Formula & Space group & Case & Theory & Remark & Result \\
\hline
zinc-blende aluminum arsenide & F-43m, #216 & aluminum monovacancy (V_Al), -3 charge state, 1 × 10²⁰ defects per cm³, excluding phonon scattering by free carriers & HSE06 (partly with r²SCAN force constants) + T-matrix and Boltzmann transport & the same calculation in r2SCAN missed its lab check on dopants that give free carriers; the defect's scattering is probably a little low; the change in the bonds probably reaches beyond the atoms calculated; a lower structure may have been missed; this charge state may not be the stable one & lattice contribution to the thermal conductivity at 200 K 38.2 W/m-K; lattice contribution to the thermal conductivity at 400 K 23.5 W/m-K; lattice contribution to the thermal conductivity at 600 K 17.7 W/m-K \\
aqueous-phase [Au(C$_3$H$_4$N$_2$)(H$_2$O)$_3$]3+ & - & square planar, singlet, ligand bound by 1 ring N, protonated at ring N; ligand, in any protonation state: imidazole & B3LYP-D4/C-PCM with no outer waters & - & harmonic frequency of the highest-energy normal mode 3707 cm^-1 \\
4H-SiC & P63mc & F on C's site, 4H polytype, charge 0, spin 1/2, on the quasi-cubic site of C, about Cs symmetry, nucleus: Si with 4 C at 1.88 to 1.89 Å, 2.87 Å from the atom with the most spin, mean of 2 alike & PBEsol on HSE06 geometries & - & local spin population from Voronoi analysis 0.007 electrons \\
Pca2_1 HfO$_2$ (111) slab in vacuum (5 cation layers) & - & polar along c, each face carrying 1 H$_2$O per 45 Å² surface cell & r²SCAN on r²SCAN+rVV10 geometries & not checked against measurements; sensitive to the arrangement of H & electron potential energy in vacuum outside the positive polar surface minus that outside the negative one -2.06 eV \\
wurtzite aluminum nitride & - & cadmium at the aluminum position (Cd$_{\mathrm{Al}}$), ground-state configuration in each charge state & DFT-HSE06 & not checked against measurements & relaxation volume in charge state 0 10.0 Å³; strain derivative of the formation energy in charge state 0 under tensile biaxial strain in the (001) plane -246 meV/%; ∂E$_{form}$/∂ε for [100] uniaxial loading with free lateral relaxation, tensile strain positive, charge 0 -87 meV/% \\
Si(001)-(2×1):H surface, apart from the reacting sites & - & reaction Ge2H6(g) → Ge2H5* + H* (dissociative adsorption; Ge2H5 goes to the Ge atom and H to the Si atom) at the two atoms of one dimer (bare Si and bare Ge), lateral cell area of 2.36 nm² & transition-state theory on HSE06-D3(BJ)//r²SCAN+rVV10 & r2SCAN+rVV10 missed its lab check on barriers & log10 of the rate coefficient in s⁻¹ for crossing the barrier out of the adsorbed state at 800 °C 11.0; log10 of the rate coefficient in s⁻¹ for crossing the barrier out of the adsorbed state at 1000 °C 11.2 \\
Si(100)-(2×1), with one OH and one H on each dimer, and every OH on the same side of the row & - & HfCl4 adsorbed, 1.18 nm² cell & transition-state theory on HSE06-D3(BJ)//r²SCAN+rVV10 & not checked against measurements & Arrhenius E$_{des}$ for intact molecular desorption at 250 °C 1.25 eV; log10 k$_{des}$ (k$_{des}$ in s⁻¹) for desorption of the intact molecule at 150 °C 2.6; log10 k$_{des}$ (k$_{des}$ in s⁻¹) for desorption of the intact molecule at 250 °C 5.5; log10 k$_{des}$ (k$_{des}$ in s⁻¹) for desorption of the intact molecule at 350 °C 7.4; log10 k$_{des}$ (k$_{des}$ in s⁻¹) for desorption of the intact molecule at 450 °C 8.8 \\
the product complex of the gas-phase ligand exchange NbF5 + SiH2Cl2 → NbClF4 + SiH2ClF & - & singlet & ωB97M-V//ωB97X-D3(BJ) & not checked against measurements & 298 K enthalpy referenced to the isolated reactants -43.6 kJ/mol \\
free-standing (101)-oriented anatase TiO$_2$ film (I41/amd, 4 cation layers thick) & - & 2×1 supercell, 1 NH$_3$ adsorbed on each surface per 39 Å² cell & r²SCAN+rVV10 & - & adsorption energy per NH$_3$ relative to the bare film (negative if favorable) -1.200 eV \\
the gas-phase reaction GaMe2(vinyl) → GaMe2 + vinyl & - & - & CCSD(T)//PBE0-D3(BJ) & not checked against measurements & bond-breaking enthalpy at 298 K 358.6 kJ/mol \\
low-cristobalite SiO$_2$ (101) facet carrying trimethylsilyloxy groups at 2.4/nm² and OH at 2.4/nm² & - & O atom (in O3; bonded to 2 O) of reacted O3 (turned into CH3O3 (with CH3 from the slab, on Si)), 0.61 nm⁻² coverage & PBEsol ΔSCF on r²SCAN+rVV10 geometries & not checked against measurements; one of several forms of this termination; other products may be lower; less sure, as electrons probably drifted into a level that the hole pulls down & O 1s core-level shift (CLS) from O bonded to O in the free O$_3$ molecule -1.94 eV \\
gaseous MoO2Cl2(OH2)⁺ & - & doublet, cation of: aquadichlorodioxomolybdenum & ωB97X-D3(BJ) & - & θ$_{max}$(Cl–Mo–O) 147 °; narrowest O–Mo–O angle 92 °; θ$_{max}$(O–Mo–O) 108 ° \\
low-density a-InGaZnO$_4$ model with ρ = 4.75 g·cm⁻³ & - & O vacancy (charge +1; the missing O was bonded to 2 In and 1 Ga; nearest metals Ga at 1.8 Å, In at 2.3 Å, In at 2.6 Å, Zn at 2.7 Å and Ga at 3.1 Å) & DFT-HSE06 & not checked against measurements; a learned potential made the glass & energy of charge state q minus the mean energy of states q−1 and q+1 (q is never stable when positive) 0.72 eV \\
La-doped wurtzite Al$_{0.67}$Sc$_{0.33}$N with La on 8.33% of cation sites & - & (0001)-oriented film at +2% biaxial strain, single Al$_{28}$Sc$_{16}$La$_4$N$_{48}$ special quasirandom structure & r²SCAN+rVV10 & the same calculation in HSE06 missed its lab check & calculated E$_g$ (counting any defect levels) 2.9 eV \\
alpha-alumina & - & complex of nitrogen at the oxygen position and chlorine at the oxygen position (N$_{\mathrm{O}}$–Cl$_{\mathrm{O}}$), charge +2, atom: N with 1 Cl at 1.80 Å and 4 Al at 1.98 to 2.23 Å, part of the defect & DFT-r2SCAN & - & ground-state Bader charge of N -1.36 e \\
a single O adatom on Co(0001) & - & - & transition-state theory on RPBE & the same calculation in r2SCAN+rVV10 missed its lab check on barriers & adatom hop rate per path along the easy diffusion direction at 25 °C 7e+06 s⁻¹; adatom hop rate per path along the easy diffusion direction at 100 °C 1.1e+08 s⁻¹; adatom hop rate per path along the easy diffusion direction at 250 °C 2.8e+09 s⁻¹; adatom hop rate per path along the easy diffusion direction at 400 °C 1.6e+10 s⁻¹ \\